DFT results

We ran DD-PBE0 on InAlPAs (R3m) (+3% biaxial strain in the (0001) plane) and found that its calculated minimum direct band gap is 1.311 eV.